Simulation summary

Formula; Case; Functional; Remark; Reaction energy with each species adsorbed separately [eV]
the reaction HI* → H* + I* on Ru(0001) precovered with 5.9 I per nm²; 1.02 nm² cell; rev-vdW-DF2; not checked against measurements; -1.12